amorphous SiO2 with 4.1 OH per nm², reaction O-H* + Si(nPr)Cl3 → O-Si(nPr)Cl2* + HCl (Si(nPr)Cl3 = trichloro(propyl)silane), 1.45 nm² cell, gas at 10 Pa; transition-state theory on optB88-vdW//r2SCAN+rVV10 (remark: not checked against measurements; one patch of a glass that a learned potential made; the slab has a lower form); Arrhenius desorption energy E_des of the gaseous product, T = 250 °C: 0.46 eV; base-10 logarithm of the product desorption rate constant in s⁻¹ at 250 °C: 10.7
Hf-substitutional Al in freestanding ML 1T-HfS2; r2SCAN+rVV10 (remark: depends on the cell's size; a carrier spreads over the cell; a lower bound, as the guest's own compounds aren't counted; not checked against measurements); formation energy of the neutral defect under Hf-rich conditions, with μ_Al referenced to fcc Al: 3.55 eV; formation energy of the neutral defect under S-rich conditions, with μ_Al referenced to fcc Al: -1.66 eV
aqueous-phase reaction between HF and GeCl2(OH)(OGeH3) forming GeH3(OH) and GeFCl2(OH), un-ionized molecules at 1 M in pure water, without explicit solvation; PBE0-D3(BJ)/SMD//B3LYP-D4 (remark: checked against only a few measurements; the continuum hydrates HF too weakly); change in Gibbs energy on reaction at 25 °C: -8.7 kJ/mol
ordered Hf0.5Zr0.5O2 (Pc, monoclinic), (N(O) + Ga(Hf)) complex, polar orthorhombic phase, Hf and Zr in alternate (001) planes, charge +2, at a 4-fold site of O, C1 symmetry, local vibrational mode: the only one; HSE06 at r2SCAN's lattice (remark: its lab check passed, but had no case like this); harmonic frequency: 1011 cm-1
InP(110) surface carrying 10.9 adsorbed fluorine atoms per nm², with no adsorbates beforehand, reaction F(g) → F(surface), simulation cell with a 1.47 nm² cross-section parallel to the surface; HSE06//r2SCAN+rVV10 (remark: r2SCAN+rVV10 missed its lab check on metals; a rebuilt layer, which a real surface needn't reach); average ΔE of reaction over the coverage range from zero to the present coverage: -4.14 eV
hcp Ru(0001) / one sheet of 2H-MoS2 / hcp Ru(0001) junction, stack given bottom to top, 4:3:4 coincidence cells, strain up to 1%, sequential in-plane rotations 30° then 30° of the close-packed rows relative to the layer below, sheet referenced to its zigzag rows; LAK + Landauer transport (remark: the same calculation in r2SCAN missed its lab check on sharp joins of pure metals; an idealized interface); specific resistance: 1.96 fΩ m²; average probability of electron reflection: 76.8 %; Landauer G/A: 0.3921 ×10¹⁵ S/m²
polar orthorhombic (Pca21) ZrO2 with La on 6.25% of the cation sites and Ta on 6.25% of the cation sites, stress-free, one quasi-random Zr28La2Ta2O64 cell, uniform polarization reversal with the polar and spacer layers swapping roles; r2SCAN+rVV10; average relative displacement of anions and cations on polarization reversal: 0.566 angstrom; Z* of an anion averaged over its travel: -1.97 e
pristine Ru(0001), N atom (in C6H18N3Si; bonded to 2 C and Si) of reacted SiH(NMe2)3 (split into C6H18N3Si (on Ru) and H (on Ru)), surface concentration Γ = 0.99 nm⁻²; r2SCAN+rVV10 (remark: other products may be lower); d(N–C): 1.45 angstrom; d(N–Si): 1.73 angstrom; z coordinate relative to the highest non-hydrogen atom of the slab without adsorbate: 3.6 angstrom
pristine Ir(111), C atom (in C2H5Zn; bonded to 2 H, C and Zn) of reacted ZnEt2 (split into C2H5Zn (on Ir) and C2H5 (on Ir)), surface concentration Γ = 0.98 nm⁻²; RPBE ΔSCF on r2SCAN+rVV10 geometries (remark: its lab check passed, but had no case like this; other products may be lower); C 1s core-electron binding energy (CEBE) from E_F on a scale anchored to one measured line: 282.88 eV
Si-N cleavage reaction in silicon nitride wet etching by aqueous H2F3⁻ (model cluster Si(NH2)3-NHSiH3), 3 additional explicit water molecules, 1 M etchant, associative mechanism; ωB97M-V/C-PCM//B3LYP-D4 (remark: this method missed its lab check); Gibbs free energy of the product complex relative to the separated reactants at 25 °C: -57.6 kJ/mol
amorphous In-Zn-O with In:Zn = 1:3, Zn atom (neighbours O at 1.89, 1.94, 2.00 and 2.05 Å; nearest metal Zn at 2.86 Å; 2.51 Å from the defect) at interstitial H (charge 0; as H on metal; nearest metals Zn at 1.7 Å, Zn at 1.8 Å, Zn at 2.5 Å, Zn at 2.8 Å and Zn at 2.8 Å); r2SCAN meta-GGA (remark: a learned potential made the glass; the structure isn't a minimum in HSE06; the isotropic part lacks core polarization; this form is never the stable one in HSE06); zinc-67 isotropic hyperfine constant: -7.3 MHz; ⁶⁷Zn hyperfine tensor eigenvalue closest to zero: -5.8 MHz; ⁶⁷Zn hyperfine tensor eigenvalue of second-largest magnitude: -6.7 MHz; principal ⁶⁷Zn HFCC (largest in magnitude): -9.2 MHz
monoclinic HfO2 (P21/c), interstitial C, charge +3, spin 1/2, about C1 symmetry, nucleus: O with 1 C at 1.36 Å and 3 Hf at 2.19 to 2.33 Å, 1.36 Å from the atom with the most spin; DD-PBE0 on HSE06 geometries (remark: this charge is never the stable one); isotropic ¹⁷O HFCC: -34.8 MHz; ¹⁷O axial hyperfine parameter b with A∥ = a + 2b: -18.4 MHz; ¹⁷O quadrupolar coupling constant C_Q: -7.58 MHz; ∫(ρ↑ − ρ↓) dV over the atom's Voronoi cell: 0.099 electrons
interstitial H near the interface of pseudomorphic Al0.5Ga0.5N on GaN(0001), 2.4 Å into the Al0.5Ga0.5N from interface 1, the Ga face, (0001), of GaN against Al0.5Ga0.5N, bonded to 1 N at charge +1, bonded to 2 Al + 1 Ga at charge -1, Fermi level at the VBM of GaN, against H2 molecules; HISS (remark: one site in one model; its depth differs with its charge; not checked against measurements); E^f (q = +1): -1.15 eV
the gas-phase dissociative electron attachment e⁻ + IrOBr2 → IrOBr + Br⁻; B2GP-PLYP-D3(BJ)//ωB97X-D3(BJ) (remark: not checked against measurements); minimum energy thermochemically required for the reaction at 0 K: -0.64 eV
the gas-phase dissociation GeOI → GeI + O; ωB97M-V//ωB97X-D3(BJ) (remark: not checked against measurements); ΔE_diss(0 K): 4.05 eV
*CO2 → *CO + *O on Mo(110) predosed with oxygen to 10.7 atoms nm⁻², 1.12 nm² of surface per periodic cell; harmonic transition-state theory on RPBE//rev-vdW-DF2 (remark: the layer has a lower arrangement that the search missed); log10 of the reverse rate constant in s⁻¹ at 300 °C, per site at unit coverages: -6.2
antipolar orthorhombic (Pbca) ZrO2 with C on 3.12% of the cation sites, stress-free, one quasi-random Zr31CO64 cell; r2SCAN+rVV10; V per cation: 33.72 Å³
a free-standing (001) film of 6 cation layers cut from polar orthorhombic (Pca21) ZrO2, polar axis c, with 1 × (3 O replaced by 2 N) on each face per 27 Å² cell, faces named by its polarization as cut; HSE06 on r2SCAN+rVV10 geometries (remark: not checked against measurements); energy of the uncleaved crystal above the bulk monoclinic phase (space group P21/c): 62.7 meV per cation
phosphosilicate glass with one P to eight Si (modelled as Si32P4O74), reaction P-O + NH3 → P-NH2 + H-O of one molecule with one P-O bond, at one 1.58 Å bond picked for a low product, with the attacked P bonded to 4 O, and the leaving O to 1 P and 1 Si at an angle of 147° to the bond; PBE0-D3(BJ) on r2SCAN+rVV10 geometries (remark: the glass is a bond-switching model; the highest of 2 saddles; the H passes by way of another atom; a higher saddle may lie on the way); calculated Γ-point band gap of the cell at the transition state: 6.96 eV
amorphous Ga-Zn-O with Ga:Zn = 1:5, 12 Ga atoms, sample 1, generated by quenching, no defect introduced; HSE06 on r2SCAN geometries (remark: such values missed their lab check; a learned potential made the glass); mean absolute ⁷¹Ga quadrupolar coupling constant C_Q over all sites: 17.7 MHz; mean absolute ⁷¹Ga quadrupolar coupling constant C_Q over the 11 sites coordinated by 4 O atoms: 18.5 MHz
[WO2F2(OH)(H2O)]⁻ anion in water, distorted octahedral structure, 2S + 1 = 1; ωB97M-V/SMD//B3LYP-D4 with no outer waters; IAO charge on W: 2.13 e; mean partial charge per fluorine ligand in the intrinsic atomic orbital basis: -0.63 e; ⟨q_IAO(O_oxo)⟩: -0.76 e; IAO charge on the hydroxide ligand: -0.46 e; net charge of the inner-sphere water molecule in the intrinsic atomic orbital basis: 0.11 e; most positive H atomic charge (IAO): 0.431 e
single gas-phase pair of neutral Rb and Sn atoms, most stable electronic state found, E = 0 for the dissociated atoms; scalar-relativistic CCSD(T) (remark: not checked against measurements); pair potential V(r) at r = 0.4 Å: 5232.5 eV; pair potential V(r) at r = 0.45 Å: 3696.3 eV; pair potential V(r) at r = 0.5 Å: 2699.0 eV; pair potential V(r) at r = 0.6 Å: 1554.5 eV; pair potential V(r) at r = 0.7 Å: 941.9 eV; pair potential V(r) at r = 0.8 Å: 572.6 eV
gas-phase dissociative ionization e⁻ + IrCp(CO)(CNMe) → IrCp(CNMe) + CO⁺ + 2 e⁻, CNMe: methyl isocyanide; B2GP-PLYP-D3(BJ)//ωB97X-D3(BJ) (remark: not checked against measurements; a ground state's spin is unsure); minimum energy thermochemically required for the reaction at 0 K: 17.31 eV
amorphous Si3N4 with 4.3 NH2 and 4.3 NH per nm², etch step (*N)2Si(OH)2 + H2O(g) → (*N)Si(OH)3 + *NH (H2O breaking the Si-N back bond; once the site has reacted with 1 H2O), at the Si that starts bonded to O at 1.63, O at 1.66, N at 1.75 and N at 1.79 Å, whose 1.75 Å bond breaks, 1.16 nm² cell; rev-vdW-DF2//r2SCAN+rVV10 (remark: not checked against measurements; one patch of a glass that a learned potential made; one site of one small amorphous model; the surface is metastable, as it has a lower form); adsorption energy E_ads before reaction (negative = exothermic): -0.54 eV; energy of reaction from isolated reactants to product at the most favorable site sampled: -1.15 eV
Sn in place of one Si atom 0.6 Å below the Ni-terminated δ-Ni2Si(100) surface, axes b < a < c, Sn relaxes off the site; RPBE on rescaled rev-vdW-DF2 geometries (remark: the same calculation in rev-vdW-DF2 missed its lab check on pure metals); energy change on moving the impurity to this site from an equivalent site 3.5 Å below the surface: -1.29 eV
reaction Cu(cod)* → Cu(cyclo[CH2CH2CHCHCH2CHCHCH])* + H* on Cu(111), cod: 1,5-cyclooctadiene; r2SCAN+rVV10//rev-vdW-DF2 (remark: the same calculation in rev-vdW-DF2 missed its lab check; the barrier may be too low, as DFT didn't follow the whole path); reaction barrier measured from the adsorbed reactant: 1.34 eV
atomic F overlayer on the Al-Co co-terminated (110) face of CoAl, 0.91 nm² of surface per periodic cell; rev-vdW-DF2 (remark: not checked against measurements; the surface itself rearranges; the program warned about an electronic state); average formation energy per adsorbate with respect to F2 gas, 11.0 adsorbates/nm²: -3.65 eV; average formation energy per adsorbate with respect to F2 gas, 13.2 adsorbates/nm²: -3.62 eV
beta-gallium oxide (C2/m, monoclinic), Mg(Ga) center, charge 0, spin 1/2, on the Ga site with 6 O at a mean 2.00 Å, about C1 symmetry, nucleus: O with 3 Ga at 1.85 to 1.93 Å, 2.78 Å from the atom with the most spin; HSE06 hybrid DFT; isotropic ¹⁷O HFCC: -4.14 MHz; ¹⁷O axial hyperfine parameter b with A∥ = a + 2b: -5.23 MHz; ¹⁷O quadrupolar coupling constant C_Q: 6.66 MHz; η_Q: 0.13; ∫(ρ↑ − ρ↓) dV over the atom's Voronoi cell: 0.027 electrons; s contribution to the site's PAW-sphere spin magnetisation: 0.001 electrons
gaseous Ni(CH3)Cl; PW6B95-D3(BJ)//ωB97X-D3(BJ) (remark: the singlet is spin-contaminated, so the true gap may be twice this); E(singlet) − E(triplet): 36.0 kJ/mol
single gas-phase pair of neutral F and Zr atoms, most stable electronic state found, E = 0 for the dissociated atoms; scalar-relativistic Hartree-Fock (remark: not checked against measurements); pair potential V(r) at r = 0.45 Å: 1001.5 eV; pair potential V(r) at r = 0.5 Å: 749.0 eV; pair potential V(r) at r = 0.6 Å: 428.5 eV; pair potential V(r) at r = 0.7 Å: 242.0 eV; pair potential V(r) at r = 0.8 Å: 137.7 eV; pair potential V(r) at r = 0.9 Å: 80.17 eV
third transition state in the aqueous cleavage of the Si-N bond of Si(NH2)F2-N(SiH3)2 (a cluster model of silicon nitride) by HF with H3O⁺, 3 further explicit waters, etchant at 1 mol/L, its parts already together, associative path; at this point: H transfer; B3LYP-D4/C-PCM; r(Si–N_leaving): 1.906 angstrom; unsigned wavenumber of the imaginary mode: 519 cm-1
bare W(110) surface, one impact of a neutral 35 eV Ar atom, incidence along the surface normal, impact parameter 0.87 Å with respect to first-layer W and 0.84 Å with respect to W at 2.1 Å depth, surface temperature 0 K, depth counted downward from the top host atom; r2SCAN molecular dynamics (remark: one trajectory, not a mean); rise in potential energy 128.1 fs into the simulation: 10.08 eV; rise in potential energy 338.1 fs into the simulation: 5.57 eV